DFT results

Calculations on the orthorhombic LaSn (001) surface (space group #63) with r2SCAN meta-GGA yield a vacuum work function of 3.1 eV.
With r2SCAN meta-GGA, we obtain for the L12 PbPt$_3$ (221) surface (space group #221) a vacuum work function of 4.4 eV.
Calculations on the hexagonal AgNb$_3$S$_6$ (0001) surface (space group #193) with r2SCAN meta-GGA yield a vacuum work function of 4.5 eV.
With r2SCAN meta-GGA, we obtain for the tetragonal Fe$_2$Mn$_8$V$_9$ (110) surface (space group #139) a vacuum work function of 4.5 eV.
With r2SCAN meta-GGA, we obtain for the (001) surface of NbAlSb (space group P4/nmm) a vacuum work function of 4.5 eV.
With r2SCAN+U+rVV10, we obtain for the (001) surface of Cu15O16 (space group P-1) a vacuum work function of 6.6 eV.
Calculations on the tetragonal CoNi$_3$Si$_8$ (102) surface (space group #139) (non-spin-polarized) with r2SCAN meta-GGA yield a vacuum work function of 4.9 eV.
Calculations on the rhombohedral LaPt$_9$Y$_2$ (10$\bar{1}$1) surface (space group #166) with r2SCAN meta-GGA yield a vacuum work function of 3.3 eV.
Calculations on the orthorhombic MoWZr (103) surface (space group #74) with GGA-PBEsol yield a vacuum work function of 4.0 eV.
With r2SCAN meta-GGA, we obtain for the orthorhombic BMoRe$_2$ (021) surface (space group #63) a vacuum work function of 4.7 eV.
Calculations on the triclinic H$_3$Mo$_{16}$Ta$_2$Te$_{24}$ (101) surface (space group #2) with r2SCAN meta-GGA yield a vacuum work function of 5.0 eV.
With r2SCAN+rVV10, we obtain for the orthorhombic Ni$_3$Th (001) surface (space group #51) (non-spin-polarized) a vacuum work function of 3.7 eV.
With r2SCAN meta-GGA, we obtain for the tetragonal Ni$_2$Si$_2$Ti (112) surface (space group #139) a vacuum work function of 4.8 eV.
Calculations on the tetragonal PbTa$_2$ (001) surface (space group #129) with r2SCAN meta-GGA yield a vacuum work function of 4.2 eV.
Calculations on the orthorhombic CrN$_3$W$_2$ (010) surface (space group #63) with r2SCAN meta-GGA yield a vacuum work function of 4.5 eV.
Calculations on the monoclinic GaPt$_2$Si (011) surface (space group #11) with r2SCAN meta-GGA yield a vacuum work function of 4.5 eV.
With r2SCAN meta-GGA, we obtain for the (10-12) surface of Fe2Co (space group P-3m1) a vacuum work function of 4.9 eV.
With r2SCAN meta-GGA, we obtain for the trigonal S$_6$Sc$_5$Tl (0001) surface (space group #164) a vacuum work function of 2.5 eV.
With r2SCAN meta-GGA, we obtain for the monoclinic C$_{19}$Ta$_{20}$ (40$\bar{1}$) surface (space group #12) a vacuum work function of 3.6 eV.
Calculations on the (001) surface of PdPtSe2 (space group P42/m) with r2SCAN+rVV10 yield a vacuum work function of 5.2 eV.
Calculations on the monoclinic Co$_2$ScSi$_2$Ti (201) surface (space group #11) with r2SCAN meta-GGA yield a vacuum work function of 4.0 eV.
Calculations on the rhombohedral CoNi$_3$P$_8$ (0001) surface (space group #148) (non-spin-polarized) with r2SCAN meta-GGA yield a vacuum work function of 5.1 eV.
Calculations on the orthorhombic IrSiTb (112) surface (space group #62) with GGA-PBEsol yield a vacuum work function of 3.6 eV.
With r2SCAN+rVV10, we obtain for the tetragonal Bi$_2$O$_6$Y (103) surface (space group #139) a vacuum work function of 6.4 eV.
With GGA-PBEsol, we obtain for the orthorhombic CdHf (010) surface (space group #63) a vacuum work function of 4.3 eV.
With r2SCAN meta-GGA, we obtain for the cubic As$_6$Ru$_7$Sc$_4$ (211) surface (space group #229) a vacuum work function of 4.1 eV.
With r2SCAN meta-GGA, we obtain for the tetragonal Al$_2$CaIr$_2$ (100) surface (space group #139) a vacuum work function of 4.1 eV.
With r2SCAN meta-GGA, we obtain for the tetragonal Ba$_2$Nb$_7$O$_8$S$_2$ (001) surface (space group #139) a vacuum work function of 3.7 eV.
With r2SCAN meta-GGA, we obtain for the orthorhombic Mn$_2$P (101) surface (space group #62) a vacuum work function of 4.1 eV.
With r2SCAN meta-GGA, we obtain for the trigonal NO$_2$Ti$_6$ (11$\bar{2}$2) surface (space group #162) a vacuum work function of 3.4 eV.
Calculations on the (010) surface of Ti2GaGe2Sb (space group Cmcm) with r2SCAN meta-GGA yield a vacuum work function of 4.6 eV.
Calculations on the monoclinic CoCuLi$_4$Ni$_2$Sn$_4$ (10$\bar{2}$) surface (space group #11) with r2SCAN meta-GGA yield a vacuum work function of 3.4 eV.